Computed values

| Crystal | Symmetry | Method | DOS within ~0.4 eV of EF [states/eV per atom] |
|---|---|---|---|
| Si7C3Ge4 | R3m | DFT-LDA | 0.126 |